{"compound": "Rb3TlF7", "space_group": "Cm", "method": "r2SCAN meta-GGA", "magnetisation [T]": 0.053, "spin polarisation at Fermi level [%]": -100}
{"compound": "lithium hexachloroiridate(IV)", "space_group": "R-3", "method": "r2SCAN+rVV10", "magnetisation [T]": 0.063, "spin polarisation at Fermi level [%]": -100}
{"compound": "Nb3VSe6", "space_group": "P6_322", "method": "r2SCAN meta-GGA", "magnetisation [T]": 0.12, "spin polarisation at Fermi level [%]": 66}
{"compound": "Cu5Cl7", "space_group": "P-1", "method": "r2SCAN meta-GGA", "magnetisation [T]": 0.094, "spin polarisation at Fermi level [%]": -100}
{"compound": "Na2AgPuI6", "space_group": "R3", "method": "r2SCAN+U", "magnetisation [T]": 0.15}
{"compound": "Fr2GdAgCl6", "space_group": "Fm-3m", "method": "r2SCAN+rVV10", "magnetisation [T]": 0.26}
{"compound": "Hf4Fe2Al5", "space_group": "P2/m", "method": "r2SCAN meta-GGA", "magnetisation [T]": 0.095, "spin polarisation at Fermi level [%]": 7}
{"compound": "Mn2PaTaO8", "space_group": "Imm2", "method": "r2SCAN+U", "magnetisation [T]": 0.63}
{"compound": "Sc8RuGa2", "space_group": "C2/m", "method": "r2SCAN meta-GGA", "magnetisation [T]": 0.15, "spin polarisation at Fermi level [%]": 43}
{"compound": "Mn13Fe3", "space_group": "Amm2", "method": "r2SCAN meta-GGA", "magnetisation [T]": 0.50, "spin polarisation at Fermi level [%]": -18}
{"compound": "CoCuAs", "space_group": "P4/nmm", "method": "r2SCAN meta-GGA", "magnetisation [T]": 0.17, "spin polarisation at Fermi level [%]": 47}
{"compound": "Ta5Co", "space_group": "Cmmm", "method": "r2SCAN meta-GGA", "magnetisation [T]": 0.090, "spin polarisation at Fermi level [%]": 14}
{"compound": "Ti3Fe8In", "space_group": "R3m", "method": "r2SCAN meta-GGA", "magnetisation [T]": 1.05, "spin polarisation at Fermi level [%]": 3}
{"compound": "C30H30CoN4O10", "space_group": "P-1", "method": "r2SCAN+rVV10", "magnetisation [T]": 0.051}
{"compound": "Na2WF6", "space_group": "P42/mnm", "method": "r2SCAN+U", "magnetisation [T]": 0.18}
{"compound": "CsFe2SnCl8", "space_group": "C2/m", "method": "r2SCAN+U+rVV10", "magnetisation [T]": 0.30, "spin polarisation at Fermi level [%]": -100}